Calculated properties

DFT (r2SCAN) predicts that the (01-11) facet of silver subfluoride (Ag2F) (outermost layer Ag2F, subsurface Ag2F) has a mean in-plane tensile surface stress of 1.8 N/m.
r²SCAN+rVV10 predicts that the (001) facet of lithium tetrabromogallate (space group P21/c) (outermost layer Br, subsurface Br and Li) has a mean in-plane tensile surface stress of 0.1 N/m.
DFT (r2SCAN) predicts that the (100) facet of Pd2Y3Si3 (space group Cmcm) (outermost layer Pd2Y3Si3, subsurface Pd2Y3Si3) has a mean in-plane tensile surface stress of 1.1 N/m.
DFT (r2SCAN) predicts that the (001) surface of BaSrAuO3 (space group C2/m) (ending in Ba over O) has a mean in-plane tensile surface stress of 0.6 N/m.
DFT (r2SCAN) predicts that the (0001) surface of Mn2InCr3Se8 (space group R-3m) (ending in half a plane of In over Mn) has a mean in-plane tensile surface stress of 1.1 N/m.
DFT (r2SCAN) predicts that the (101) facet of Rh2ScGe (space group I4/mmm) (outermost layer half a layer of Sc, subsurface Rh) has a mean in-plane tensile surface stress of 2.3 N/m.
r²SCAN+rVV10 gives the (001) facet of InBa3P3 (space group Pnma) (outermost layer half a layer of Ba, subsurface Ba, P, P, P, Ba, In, In, Ba, P, P, P, Ba, 2 Ba and Ba) a mean in-plane tensile surface stress of 0.2 N/m.
DFT (r2SCAN) predicts that the (101) surface of Cu3NbO4 (space group I-42m) (ending in half a plane of Cu over O) has a mean in-plane tensile surface stress of -0.7 N/m.
r²SCAN+rVV10 predicts that the (001) facet of PdBaSb2 (space group Cmcm) (outermost layer PdBaSb2, subsurface PdBaSb2) has a mean in-plane tensile surface stress of 0.8 N/m.
DFT (r2SCAN) predicts that the (211) facet of NiErB4 (space group Pbam) (outermost layer NiErB4, subsurface NiErB4) has a mean in-plane tensile surface stress of 2.6 N/m.
DFT (r2SCAN) gives the (201) facet of Nb4O5 (space group P42/nmc) (outermost layer 2 O, subsurface O, 2 O and Nb) a mean in-plane tensile surface stress of 2.4 N/m.
DFT (r2SCAN) gives the (0001) surface of Bi2(SO4)3 (space group R-3) (ending in Bi over 3 O) a mean in-plane tensile surface stress of 0.3 N/m.
DFT (r2SCAN) predicts that the (100) surface of NbRhGe (space group Pnma) (ending in Nb over Rh) has a mean in-plane tensile surface stress of -3.2 N/m.
r²SCAN+rVV10 gives the (01-12) facet of DyTlTe2 (space group R-3m) (outermost layer Te, subsurface TlDy) (remark: 4f levels left out) a mean in-plane tensile surface stress of 0.2 N/m.
DFT (r2SCAN) gives the (01-11) surface of Zr2N2S (space group P-3m1) (ending in N over Zr) a mean in-plane tensile surface stress of 2.7 N/m.
DFT (r2SCAN) predicts that the (10-11) facet of In2Pt3 (space group P63/mmc) (outermost layer PtIn, subsurface In2Pt3) has a mean in-plane tensile surface stress of 0.9 N/m.
DFT (r2SCAN) gives the (01-12) facet of Zn3PtMg2 (space group R-3m) (outermost layer half a layer of Zn, subsurface Mg) a mean in-plane tensile surface stress of 1.2 N/m.
DFT (r2SCAN) predicts that the (001) facet of Ho2SbO2 (space group I4/mmm) (outermost layer half a layer of Sb, subsurface Ho) has a mean in-plane tensile surface stress of -0.5 N/m.
DFT (r2SCAN) gives the (100) surface of Hf2Al (space group I4/mcm) (ending in Hf over Al) a mean in-plane tensile surface stress of -0.9 N/m.
DFT (r2SCAN) predicts that the (10-10) facet of AgPdBa6 (space group P-31c) (outermost layer Ba4Ag, subsurface Ba4Pd2) has a mean in-plane tensile surface stress of 0.2 N/m.
DFT (r2SCAN) gives the (121) facet of Au4V (space group I4/m) (outermost layer Au4V, subsurface Au4V) a mean in-plane tensile surface stress of 3.0 N/m.
DFT (r2SCAN) predicts that the (0001) facet of rhombohedral Sn2K2O3 (space group R-3m) (outermost layer half a layer of K, subsurface Sn) has a mean in-plane tensile surface stress of 0.2 N/m.
DFT (r2SCAN) gives the (111) facet of copper palladium nitride (space group Pm-3m) (outermost layer half a layer of N, subsurface PdCu3) a mean in-plane tensile surface stress of 1.4 N/m.
DFT (r2SCAN) gives the (001) surface of Fe4Al3Ge (space group P4/mmm) (ending in half a plane of Ge over Fe) a mean in-plane tensile surface stress of 1.9 N/m.